Simulation summary

- Ba2InOsO6 [Fm-3m]: DFT (r2SCAN) magnetisation 0.00 T, lead of parallel spins over the best other order -33 meV per magnetic atom